With GGA-PBEsol, we obtain for W2Ni intermetallic [#139] a lattice parameter a of 3.193 angstrom, a cell length c of 8.313 angstrom, a mass density of 16.70 g/cm³, a mean nearest-neighbour distance of 2.640 angstrom and a shortest interatomic distance of 2.640 angstrom.